{"formula": "CuPtF4", "sg": "P-1", "xc": "r²SCAN+U", "formation energy [eV/atom]": -1.48}